Task: estimate the SevenNet-0 (machine-learned potential) result for Cr$_2$Al$_3$(001) (No. 213) (slab thickness = 8.1 Å).
Answer: surface energy 1.69 J/m2

Q: What does DFT (PBEsol) give for an Al$_\text{In}$ center in Y$_6$FeIn$_2$ (No. 189) (1 out of 6) (remark: doubtful: this method may have relaxed the cell to another structure than the given one)?
A: The density of states within about 0.4 eV of the Fermi level is 1.193 states/eV per atom, the net spin moment of the cell is 0.000 μB and the largest spin moment on one atom is 0.000 μB.

Task: estimate the vdW-DF2 result for a neutral B$_\text{Fe}$ center in FeAl$_2$B$_2$ (No. 127) (40-atom simulation cell).
Answer: density of states within about 0.4 eV of the Fermi level 0.339 states/eV per atom, spin polarisation near the Fermi level 1.15 %, net spin moment of the cell 1.703 μB and largest spin moment on one atom 0.397 μB

Task: estimate the DFT (PBEsol) result for MnFe$_2$Ni(11-20) (No. 187) (slab thickness = 3.7 Å) (remark: doubtful: the cells may differ in a second way, such as a distortion that only some of them made, so their differences needn't come from the stated change).
Answer: work function 4.27 eV

Task: estimate the r2SCAN meta-GGA result for Nb$_4$WSi$_3$ (No. 140).
Answer: lattice constant a 9.947 Å, lattice constant c 5.056 Å, density 8.495 g/cm³, mean distance to the nearest neighbour 2.606 Å and shortest distance between two atoms 2.528 Å

Task: estimate the DD-PBE0 result for a Re$_\text{V}$ center in zircon-type BiVO$_4$ (1 out of 6) (remark: doubtful: differences from other cells or methods may come from unequal k-meshes, smearings or other settings).
Answer: largest spin moment on one atom 0.857 μB

Task: estimate the PET-OMat-S (machine-learned potential) result for a Bi$_\text{Te}$ center in CsLaTe$_2$ (No. 166) (1 out of 14).
Answer: substitution energy 2.62 eV

Task: estimate the r2SCAN meta-GGA result for a K$_\text{Ba}$ center in BaMg$_2$Si$_2$ (No. 139) (1 out of 5).
Answer: density of states within about 0.4 eV of the Fermi level 0.197 states/eV per atom

Task: estimate the r2SCAN meta-GGA result for a neutral Al-on-Sb antisite (site 2 of 4) in In2AlAsSb2 (P3m1) (36-atom cell).
Answer: mean outward shift of the defect site's first shell of neighbours -0.141 Å and largest shift of a host atom 0.170 Å

Task: estimate the DFT (PBEsol) result for CeNiZn (No. 189).
Answer: calculated band gap 0.00 eV

Q: What does HSE06 hybrid DFT give for a (0001) slab of Li$_2$NiO$_2$ (≈10-Å-thick layer)?
A: The calculated band gap is 3.19 eV.

Q: What does PET-OMat-S (machine-learned potential) give for Ru$_5$Ni (No. 155)?
A: The shear modulus (Hill average) is 139.4 GPa, the Young's modulus (Hill average) is 358.7 GPa, the elastic constant C11 is 476.6 GPa, the elastic constant C12 is 181.5 GPa, the elastic constant C13 is 171.0 GPa and the elastic constant C33 is 523.8 GPa.

Q: What does r2SCAN+rVV10 give for a neutral V$_\text{Ni}$ center (12-fold site) in Ni$_5$InTe (No. 123) (28-atom simulation cell)?
A: The density of states within about 0.4 eV of the Fermi level is 0.563 states/eV per atom.

Q: What does DFT (PBEsol) give for a neutral Ta$_\text{Ir}$ center in TaIrSi (No. 62) (24-atom cell, chemical potentials of the pure elements)?
A: The formation energy is 2.10 eV.

Task: estimate the AM05 result for a neutral Mo$_\text{Nb}$ center in Nb$_2$V$_5$Mo$_5$ (No. 12) (36-atom simulation cell).
Answer: density of states within about 0.4 eV of the Fermi level 0.905 states/eV per atom

Q: What does HSE06 hybrid DFT give for Cs2ThI6 (P-3m1)?
A: The calculated smallest direct gap is 4.068 eV.

Q: What does MS-PBEl give for a Bi$_\text{Si}$ center (site 1 of 3) in VNi$_2$Si$_3$ (No. 115) (8.33% Bi-doped) (remark: doubtful)?
A: The net spin moment of the cell is 4.49 μB and the largest spin moment on one atom is 1.052 μB.

Task: estimate the HSE12s+SOC result for Sn$_2$Te (No. 11).
Answer: density of states within about 0.4 eV of the Fermi level 0.117 states/eV per atom

Task: estimate the HSE06 hybrid DFT result for an Al$_\text{In}$ center in Mg$_2$Rh$_3$In (No. 123) (1 out of 4) (remark: doubtful: it includes the strain energy of another functional's geometry).
Answer: substitution energy -1.17 eV

Q: What does HSE06 hybrid DFT give for Ti$_4$Co$_5$Cu(110) (No. 123) (slab thickness = 8.4 Å)?
A: The density of states within about 0.2 eV of the Fermi level is 0.367 states/eV per atom.

Q: What does DFT (PBEsol) give for a neutral V$_\text{B}$ center in Ba$_2$SrB$_2$O$_6$ (No. 12) (33-atom simulation cell)?
A: The net spin moment of the cell is 3 μB and the largest spin moment on one atom is 0.972 μB.

Q: What does rVV10 give for a Ta$_\text{W}$ center (site 2 of 3) in W$_3$MoCrN$_5$ (No. 156) (1 out of 12) (remark: doubtful: it includes the strain energy of another functional's geometry)?
A: The substitution energy is -2.15 eV.

Task: estimate the r2SCAN+rVV10+SOC result for Ca$_2$Pd$_2$Bi (No. 127).
Answer: volume 22.7 Å³/atom

Task: estimate the DFT (PBEsol) result for PdAuSnSb(11-20) (No. 156) (slab thickness = 6.3 Å).
Answer: surface energy 0.90 J/m2